{"formula": "an interstitial H2 molecule in amorphous InGaZnO4 of low density (5.53 g/cm³)", "case": "mean over sites beside voids, Fermi level at the conduction band minimum, against H2 gas", "xc": "DFT-r2SCAN", "remark": "a learned potential made the glass; not checked against measurements", "ΔEf of undissociated H2 in the 0 charge state [eV]": -0.03}
{"formula": "the gas-phase dissociative electron attachment e⁻ + Si(nPr)F3 → Si(nPr)F2⁻ + F", "xc": "PBE0-D3(BJ)//ωB97X-D3(BJ)", "remark": "not checked against measurements", "thermochemical threshold at 0 K [eV]": 5.27}
{"formula": "bare Co(0001) substrate", "case": "ordered monolayer of the sulfonic acid C8H18O3S (R-SO3H → RSO3* + ½ H2, R = octyl), 3.17 molecules per nm², 1 per cell", "xc": "r²SCAN+rVV10 on rev-vdW-DF2 geometries", "remark": "not checked against measurements", "SAM formation energy per molecule vs the unfunctionalized surface and gas-phase precursor (negative if exothermic) [eV]": -1.92, "substrate work function before coating [eV]": 5.14}
{"formula": "adsorbate-free Ru(0001)", "case": "reaction Cl* + H* → HCl (ligand's removal by adsorbed hydrogen; following HCl → Cl* + H*), 1.01 nm² cell", "xc": "transition-state theory on r²SCAN+rVV10", "remark": "not checked against measurements; the products lie above the transition state", "log10 k (k in s⁻¹) at 100 °C": -14.8, "log10 k (k in s⁻¹) at 200 °C": -8.6, "log10 k (k in s⁻¹) at 300 °C": -4.5, "log10 k (k in s⁻¹) at 400 °C": -1.6}
{"formula": "bare Ge(100), with buckled dimers (p(2×2))", "case": "C atom (in C9H24HfN3; bonded to 3 H and C; C-C 1.51 Å; one of 2 alike) of the adsorbed product of the step Hf(NEtMe)4 → Hf(NEtMe)3* + NEtMe*, coverage 0.78 per nm²", "xc": "HSE06 ΔSCF on r²SCAN+rVV10 geometries", "remark": "its lab check passed, but had no case like this; the product may have lower forms", "C 1s XPS peak position on a binding-energy scale zeroed at the adsorbate-free surface's vacuum level and calibrated with one measured line [eV]": 289.56}
{"formula": "Si dangling bond (Si₂Ge back-bonds) near the interface of HfO2/SiO2 with Si0.75Ge0.25(001) strained to the Si lattice", "case": "0.4 Å into the Si0.75Ge0.25 from interface 1, the upper (001) face of Si0.75Ge0.25 against SiO2, total charge +1, reaction: Si-H → bare Si + H in a nearby bond", "xc": "HISS", "remark": "one path at one site in one model; the products have a lower arrangement; the same calculation in HSE06 missed its lab check", "energy of the final state relative to the neutral passivated site alone and a hole at the valence edge of Si0.75Ge0.25 [eV]": 1.85}
{"formula": "bare Cu(111) versus AlN(0001), with NH2 on three in four of the top Al atoms and NH3 on the rest", "case": "initial uptake of HfCl4 with no inhibitor, precursor at 10 Pa", "xc": "transition-state theory on optB88-vdW//r²SCAN+rVV10 (no better than guessing on published processes)", "remark": "r2SCAN+rVV10 missed its lab check on sticking probabilities; first steps on ideal surfaces, not a film's selectivity; the limits are for a further step that takes 1 s or no time; this approach missed its lab check on selectivity", "lower limit of log_10[R_uptake(Cu(111))/R_uptake(AlN)] at 150 °C": -8.0, "lower limit of log_10[R_uptake(Cu(111))/R_uptake(AlN)] at 250 °C": -9.3, "lower limit of log_10[R_uptake(Cu(111))/R_uptake(AlN)] at 350 °C": -9.6, "upper bound on log10 of the uptake-rate ratio, Cu(111) to AlN, at 150 °C": 0.0, "upper bound on log10 of the uptake-rate ratio, Cu(111) to AlN, at 250 °C": 0.3, "upper bound on log10 of the uptake-rate ratio, Cu(111) to AlN, at 350 °C": 0.9}
{"formula": "(01-12) surface of InF3", "case": "reaction InH* + F* + SiH4(g) → InH2* + SiH3F(g) at a top In atom (originally bonded to 6 F), 1.17 nm² cell", "xc": "HSE06-D3(BJ)//r²SCAN+rVV10", "remark": "not checked against measurements; a state may be metastable", "energy change on ligand uptake [eV]": -0.33}
{"formula": "wurtzite AlN", "sg": "P63mc", "case": "Ag on Al's site, in its lowest form at each charge", "xc": "DFT-r2SCAN", "remark": "not checked against measurements", "relaxation volume in charge state -2 with the Fermi level at the valence band maximum [Å^3]": 11.2, "trace of the relaxation volume tensor for q = -2, EF at the CBM [Å^3]": -2.3, "gradient of formation energy against tensile biaxial strain, (001) plane, charge -2, p-type limit (EF at VBM) [meV/%]": -426, "dE^f/dε under [100] uniaxial tension, charge state -2, EF = EV [meV/%]": -152}
{"formula": "monoclinic (P21/c) ZrO2", "case": "clamped to the polar phase's (111) plane at -3% biaxial strain, in its own lowest orientation", "xc": "r²SCAN+rVV10", "remark": "not checked against measurements", "energy relative to the polar orthorhombic Pca2_1 film [meV per formula unit]": 10.6}
{"formula": "CaNi2Ge2", "sg": "I4/mmm", "xc": "DFT-PBEsol", "remark": "not checked against measurements", "aa component of the squared intraband plasma frequency, (ħω_p,aa)² [eV²]": 27.8, "ħ²ω_p² (Drude, E ∥ c) [eV²]": 28.6}
{"formula": "aqueous-phase B–O bond-breaking reaction between HF and [BF(OH)2-OH]⁻", "case": "3 further explicit waters, etchant at 1 mol/L, dissociative path", "xc": "LC-ωPBE-D3(BJ)/SMD//B3LYP-D4", "remark": "this method missed its lab check; the change with temperature is unreliable", "log10 of the Eyring rate constant per bond (s⁻¹) at 80 °C and 1 M etchant": 6.1}